{"formula": "Ta4CoNi", "sg": "Cmme", "case": "1 + 1 superlattice", "xc": "PET-OMat-S (machine-learned potential)", "incompressibility [GPa]": 208}
{"formula": "Zr4CoPt", "sg": "I422", "xc": "PET-OMat-S (machine-learned potential)", "incompressibility [GPa]": 124}
{"formula": "NbTaGa", "sg": "P63/mmc", "xc": "SevenNet-0 (machine-learned potential)", "incompressibility [GPa]": 167}
{"formula": "AlTa₄TiW₂", "sg": "#123", "case": "1:1 superlattice", "xc": "DFT-HSE06", "incompressibility [GPa]": 199}
{"formula": "Cu₂KNaSeTe", "sg": "#164", "case": "2:2 superlattice", "xc": "PET-OMAD-S (machine-learned potential)", "incompressibility [GPa]": 36}
{"formula": "Co₄NiPdZr₄", "sg": "#59", "case": "2:2 superlattice", "xc": "PET-OMat-S (machine-learned potential)", "incompressibility [GPa]": 153}
{"formula": "YLu", "sg": "P-3m1", "case": "2 + 2 superlattice", "xc": "SevenNet-0 (machine-learned potential)", "remark": "doubtful: it relaxed to a cell whose proportions differ from the given one's by over 8%", "incompressibility [GPa]": 45}
{"formula": "HfN₄Ti₂Zr", "sg": "#10", "xc": "PET-MAD-S 1.6 (machine-learned potential)", "incompressibility [GPa]": 231}
{"formula": "wurtzite mercuric telluride", "experiment": "HgTe (zincblende, F-43m): bulk modulus = 43 GPa", "xc": "DFT-r2SCAN", "incompressibility [GPa]": 40}
{"formula": "FeGaMn₂", "sg": "#123", "xc": "DFT-PBEsol", "incompressibility [GPa]": 188}
{"formula": "CoIr₂NiSc₄", "sg": "#166", "case": "1:1 superlattice", "xc": "MACE-MPA-0 (machine-learned potential)", "incompressibility [GPa]": 140}
{"formula": "Ga₂Pt₄VZr", "sg": "#164", "case": "2:2 superlattice", "xc": "PET-OMat-S (machine-learned potential)", "incompressibility [GPa]": 177}